Compound  Symmetry  Case  Theory  Result  lab value
CPb3  Pm  -2.4% uniaxial deformation along [100]  GGA-PBE  density of states within about 0.4 eV of the Fermi energy 0.372 states/eV per atom  -
InGaO3  R3c  +1.6% strain along [11-20], no Poisson relaxation  HSE06@PBE  calculated electronic band gap 3.2 eV  unstrained InGaO3 (β-Ga2O3 type, C2/m): band gap 3.3 eV (approximate)